DFT-PBEsol run on AgTaO3 (space group C2/m), +1.6% biaxial strain in the (010) plane, other dimensions held finished: lowest Γ-point phonon frequency excluding acoustic modes (imaginary reported as negative) = 40.37 cm-1, average ε∞ = 5.071, static refractive index n(0) averaged over directions = 2.252
DFT (r2SCAN) run on HgAgFrS₂ (space group I-4m2, #119) (remark: doubtful) finished: average ε∞ = 6.415, static refractive index n(0) averaged over directions = 2.533
DFT-PBEsol run on Ta₂B (space group R3m, #160) (remark: without LO-TO splitting) finished: top zone-centre optical mode = 903 cm-1
r²SCANh run on Tl2MnSnS4 (space group I-42m) finished: maximum site-projected spin moment = 4.476 μ_B
DFT (r2SCAN) run on Sr2Cd4AlInSi2 (space group C2), at 1.5 GPa finished: unit-cell edge length a = 6.293 Å, b lattice parameter = 11.78 Å, lattice constant c = 6.279 Å, volumetric mass density = 5.875 g/cm3, mean nearest-neighbor separation = 2.788 Å, distance from indium to the closest atom in its first coordination shell = 2.813 Å
MACE-MPA-0+D3(BJ) (machine-learned potential) run on Cs2TlVSe4 (space group I-42m), -2.25% uniaxial strain along [110], other dimensions held finished: lowest Γ-point phonon frequency excluding acoustic modes (imaginary reported as negative) = 28.48 cm-1
hybrid DFT (HSE06) run on Ag₄ScY (space group C2/m, #12), under biaxial strain of +1.5% in the (010) plane, other dimensions fixed finished: density of states N(E) averaged over approximately EF ± 0.2 eV = 0.349 states/eV per atom, strain energy = 4.987 meV/atom, avg. in-plane stress (+ = tension) = 2.529 GPa
LAK run on SnRe₃ (space group Pm-3n, #223) finished: volume per atom = 16.4 Å^3/atom
hybrid DFT (HSE06) run on Pb₃Sn₃Si₂ (space group P3m1, #156), +0.5% biaxial strain parallel to (0001) finished: theoretical VBM–CBM gap = 0.00 eV
DFT (r2SCAN) run on Ga₅PAs₄ (space group I-4m2, #119), -1.6% biaxial strain parallel to (001) finished: volume per atom = 21.8 Å^3/atom
DFT (LDA) run on InCdMoF₆ (space group P312, #149) (remark: doubtful: it relaxed to a cell whose proportions differ from the given one's by over 8%) finished: volume per atom = 16.3 Å^3/atom
DFT (r2SCAN) run on RuLiF₆ (space group P312, #149), +2.4% biaxial strain parallel to (0001) (remark: without LO-TO splitting) finished: top zone-centre optical mode = 650 cm-1
DFT (LDA) run on Hg2Zn3S3Te2 (space group R3m) (remark: doubtful: it includes the strain energy of another functional's geometry) finished: E_f = -0.40 eV/atom
hybrid DFT (HSE06) run on Ga7AlN5As3 (space group P3m1), -1.5% biaxial strain in the (0001) plane finished: density of states N(E) averaged over approximately EF ± 0.4 eV = 0.057 states/eV per atom, strain energy = 5.664 meV/atom, avg. in-plane stress (+ = tension) = -4.143 GPa
hybrid DFT (HSE06) run on defect chalcopyrite Ga₂CoS₄ finished: theoretical VBM–CBM gap = 3.02 eV
DFT (r2SCAN) run on Ga₂NiZr₆ (space group P-62m, #189), under 4 GPa finished: density of states N(E) averaged over approximately EF ± 0.2 eV = 1.053 states/eV per atom